Compound	Space group	Method	Surface energy [J/m2]
tetragonal Al2BiP(102) surface	#122	r²SCAN+rVV10	0.8